Crystal & Symmetry & Case & Theory & Isomer shift against Ir metal (Ir) [mm/s] \\
\hline
La$_3$IrGe$_3$ & No. 12 & 193Ir Mössbauer spectrum & r2SCAN & 0.44 \\
Mg4IrCu2 & R-3m & 193Ir Mössbauer spectrum & r2SCAN & 0.27 \\
Y$_3$Ir$_2$Si$_4$ & No. 12 & 193Ir Mössbauer spectrum & r2SCAN & 0.23 \\
SrFe$_2$IrO$_6$(O$_2$) & No. 2 & 193Ir Mössbauer spectrum & r2SCAN & 0.62 \\
Ti$_2$IrSe$_6$ & No. 12 & 193Ir Mössbauer spectrum & r2SCAN+rVV10 & -0.89 \\
Mg$_2$Ir$_2$Zn$_3$ & No. 12 & 193Ir Mössbauer spectrum & r2SCAN & -0.52 \\
Ba$_8$IrPdAu$_2$ & No. 10 & 193Ir Mössbauer spectrum & r2SCAN & 3.07 \\
Na2IrH2F8 & C2/m & 193Ir Mössbauer spectrum & r2SCAN & -1.70 \\
WFe$_2$Ir & No. 119 & 193Ir Mössbauer spectrum & r2SCAN & 1.21 \\
Ta$_4$NiIr & No. 97 & 193Ir Mössbauer spectrum & r2SCAN & 2.69 \\
Ca$_2$IrPdSn$_4$ & No. 38 & 193Ir Mössbauer spectrum & r2SCAN & -0.46 \\
La2IrAgAl & P21/m & 193Ir nuclear gamma resonance (NGR) spectrum & r2SCAN & 2.16 \\
Mg$_6$IrGa$_2$ & No. 189 & 193Ir Mössbauer spectrum & r2SCAN & 0.12 \\
ZrIrPdCu & No. 47 & 193Ir Mössbauer spectrum & r2SCAN & 0.65 \\
Ca$_2$Ir$_2$Al$_3$ & No. 12 & 193Ir Mössbauer spectrum & r2SCAN & 1.01 \\
Ca$_3$LaIr & No. 12 & 193Ir Mössbauer spectrum & r2SCAN & 2.73 \\
Rh$_4$IrCu & No. 12 & 193Ir Mössbauer spectrum & r2SCAN & 0.74 \\
SrTiIrO$_6$ & No. 149 & 193Ir Mössbauer spectrum & r2SCAN & 0.85 \\
La$_3$Ir$_2$Pt$_2$Si$_4$ & No. 71 & 193Ir Mössbauer spectrum & r2SCAN & 0.00 \\
TiIrTe$_4$ & No. 10 & 193Ir Mössbauer spectrum & r2SCAN+rVV10 & -0.91 \\
BaMnIrP2 & I-4m2 & 193Ir Mössbauer spectrum & r2SCAN & -0.13 \\
CaIr$_4$Sn$_6$ & No. 121 & 193Ir Mössbauer spectrum & r2SCAN & -0.74 \\
RbTl$_2$IrBr$_6$ & No. 59 & 193Ir Mössbauer spectrum & r2SCAN+rVV10 & -1.96 \\
Ba$_3$ZnRuIrO$_9$ & No. 164 & 193Ir Mössbauer spectrum & r2SCAN & -0.13 \\
Zr$_6$IrIn & No. 148 & 193Ir Mössbauer spectrum & r2SCAN & 1.85 \\
IrBrCl$_3$ & No. 9 & 193Ir Mössbauer spectrum & r2SCAN+rVV10 & -1.13 \\
SrRhIrGa2 & I-4m2 & 193Ir nuclear gamma resonance (NGR) spectrum & r2SCAN & -0.14 \\
Sc$_3$Ir$_2$Zn & No. 123 & 193Ir Mössbauer spectrum & r2SCAN & 1.28 \\
V$_6$RuIr & No. 38 & 193Ir Mössbauer spectrum & r2SCAN & 2.09 \\
Hf2IrSi2 & Immm & 193Ir Mössbauer spectrum & r2SCAN & 0.32 \\
Y$_3$Ir$_2$Ge$_4$ & No. 12 & 193Ir Mössbauer spectrum & r2SCAN & -0.30 \\
Fe$_2$Ni$_3$Ir$_2$ & No. 12 & 193Ir Mössbauer spectrum & r2SCAN & 0.72 \\